DFT results

- cubic WS2 (tungsten disulfide) [No. 205]: vdW-DF2 DOS near E_F (about ±0.4 eV) 1.170 states/eV per atom, G_VRH 60.02 GPa, VRH-averaged elastic modulus E 155.3 GPa, energy relative to the 2H phase 551.5 meV/atom, VRH Poisson's ratio 0.294, polycrystalline P-wave velocity 5.309 km s⁻¹ [experimental value: WS2 (P63/mmc): Young's modulus 302.4 GPa (monolayer)]
- tetragonal GeIrV [No. 111], keeping the TaIrGe lattice: BLYP DOS near E_F (about ±0.4 eV) 0.528 states/eV per atom
- trigonal S10Ti4Zr [No. 164]: LDA DOS near E_F (about ±0.4 eV) 0.261 states/eV per atom
- tetragonal HfIr4TiZn2 [No. 119], (001) biaxial strain, ε = +0.8%: GAM DOS near E_F (about ±0.4 eV) 0.371 states/eV per atom
- orthorhombic AgCuO8Sr2Y2 [No. 38]: r2SCAN DOS near E_F (about ±0.4 eV) 0.224 states/eV per atom
- ZrPdCuIn [P-43m]: mBEEF DOS near E_F (about ±0.4 eV) 0.389 states/eV per atom
- trigonal HfMn3Zn8 [No. 156]: r2SCAN DOS near E_F (about ±0.4 eV) 0.448 states/eV per atom, electron spin polarization in an energy window around E_F -49.93 %, largest local magnetic moment (spin contribution) 3.873 Bohr magnetons
- Hf3NbO8 [Cmmm]: optPBE-vdW DOS near E_F (about ±0.4 eV) 0.409 states/eV per atom
- orthorhombic AgFe2SbTe4 [No. 39], (001) biaxial strain, ε = +2.4%: r2SCAN (remark: doubtful: it relaxed to a cell whose proportions differ from the given one's by over 8%) DOS near E_F (about ±0.4 eV) 0.414 states/eV per atom, electron spin polarization in an energy window around E_F -3.00 %, largest local magnetic moment (spin contribution) 3.301 Bohr magnetons, total energy per atom referenced to zero strain 3.339 meV/atom, mean biaxial stress (tension positive) 0.642 GPa
- orthorhombic Ca2CoCuO4 [No. 71], 50% unlike-species pairs, Immm ordering: r2SCAN DOS near E_F (about ±0.4 eV) 0.320 states/eV per atom, electron spin polarization in an energy window around E_F -67.90 %, largest local magnetic moment (spin contribution) 2.601 Bohr magnetons
- trigonal C4CrMoSi2 [No. 156], keeping the NbMoSi2C4 lattice: MS-PBEl DOS near E_F (about ±0.4 eV) 0.254 states/eV per atom, electron spin polarization in an energy window around E_F 8.07 %, largest local magnetic moment (spin contribution) 2.196 Bohr magnetons
- NiSi2P3 [Cc]: PBEsol DOS near E_F (about ±0.4 eV) 0.364 states/eV per atom, E − E(Imm2 ordering) 19.85 meV/atom
- trigonal Hf2S8TaZr [No. 156]: HSE06 DOS near E_F (about ±0.4 eV) 0.193 states/eV per atom
- monoclinic Mo3S2Se6V [No. 6], (001) biaxial strain, ε = +1.2%: r²SCAN+D3(BJ) DOS near E_F (about ±0.4 eV) 0.299 states/eV per atom, total energy per atom referenced to zero strain 3.518 meV/atom, mean biaxial stress (tension positive) 2.589 GPa
- orthorhombic Al6AsN3P2 [No. 25], at a pressure of 16 GPa: PBEsol DOS near E_F (about ±0.4 eV) 0.149 states/eV per atom
- monoclinic NbSe5W [No. 11], (100) biaxial strain, ε = +1.6%: GFN1-xTB (tight binding) DOS near E_F (about ±0.4 eV) 0.463 states/eV per atom, total energy per atom referenced to zero strain 4.281 meV/atom, mean biaxial stress (tension positive) 2.169 GPa
- orthorhombic Fe4Ge4Hf2Zr [No. 71]: r2SCAN DOS near E_F (about ±0.4 eV) 0.531 states/eV per atom, electron spin polarization in an energy window around E_F -36.40 %, largest local magnetic moment (spin contribution) 2.487 Bohr magnetons
- CuAl2O4 [Fd-3m], +1% uniaxial strain along [001]: PBEsol+D3(BJ) DOS near E_F (about ±0.4 eV) 0.471 states/eV per atom, electron spin polarization in an energy window around E_F -72.64 %, largest local magnetic moment (spin contribution) 0.624 Bohr magnetons
- TaMoCo4 [P-3m1]: rSCAN DOS near E_F (about ±0.4 eV) 1.161 states/eV per atom, electron spin polarization in an energy window around E_F -26.52 %, largest local magnetic moment (spin contribution) 1.783 Bohr magnetons
- LiGe2P3 [Cm]: r2SCAN DOS near E_F (about ±0.4 eV) 0.138 states/eV per atom, E − E(Imm2 ordering) 76.42 meV/atom
- ZrCoSi [Pnma], -1.5% biaxial strain in the (100) plane: r2SCAN DOS near E_F (about ±0.4 eV) 0.639 states/eV per atom, total energy per atom referenced to zero strain 7.556 meV/atom, mean biaxial stress (tension positive) -5.645 GPa
- monoclinic Ag2Li7Mg5Ni4 [No. 8], (001) biaxial strain, ε = +0.5%: HSE06 DOS near E_F (about ±0.4 eV) 0.317 states/eV per atom
- FePt4PdP [P4/mmm]: r2SCAN DOS near E_F (about ±0.4 eV) 0.376 states/eV per atom, largest local magnetic moment (spin contribution) 3.612 Bohr magnetons
- SrCuZnAs2 [F222], I-4m2 order: r2SCAN DOS near E_F (about ±0.4 eV) 0.359 states/eV per atom
- orthorhombic AlBPSb [No. 42]: PBEsol DOS near E_F (about ±0.4 eV) 0.080 states/eV per atom, E − E(P-4m2 ordering) -18.79 meV/atom
- monoclinic As4La3P2Y3 [No. 5], +3% [010] uniaxial strain: PBEsol DOS near E_F (about ±0.4 eV) 0.167 states/eV per atom, total energy per atom referenced to zero strain 7.137 meV/atom, σ_uniaxial (tensile > 0) 3.021 GPa
- cubic Co8Mn4Pb3Sn [No. 221], -0.8% [001] uniaxial strain: PBEsol DOS near E_F (about ±0.4 eV) 0.508 states/eV per atom, electron spin polarization in an energy window around E_F 33.03 %, largest local magnetic moment (spin contribution) 3.303 Bohr magnetons, total energy per atom referenced to zero strain 0.377 meV/atom, σ_uniaxial (tensile > 0) -1.056 GPa
- Zr4CdC3 [P63/mmc]: r2SCAN DOS near E_F (about ±0.4 eV) 0.346 states/eV per atom
- Mg2MnGa3 [R-3m]: PBEsol DOS near E_F (about ±0.4 eV) 0.399 states/eV per atom, largest local magnetic moment (spin contribution) 2.094 Bohr magnetons
- trigonal N2NbSc [No. 156]: BLYP DOS near E_F (about ±0.4 eV) 0.285 states/eV per atom
- tetragonal C4MoV3 [No. 123]: HSE06 DOS near E_F (about ±0.4 eV) 0.428 states/eV per atom
- cubic AgAlHfPd [No. 216]: HSE06 DOS near E_F (about ±0.4 eV) 0.314 states/eV per atom